Task: estimate the DFT-PBE result for rhombohedral Hf5CN4 (No. 166).
Answer: V/N 11.8 A^3/atom